We ran r2SCAN+rVV10 on rhombohedral Rb$_{2}$BeGeCl$_{6}$ in R3m and found that its calculated minimum direct band gap is 4.04 eV.

When monoclinic LaAl$_{3}$O$_{6}$ in C2/c is calculated with HSE, the calculated minimum direct band gap is 5.78 eV and the calculated E$_{g}$ (with SOC) is 5.71 eV.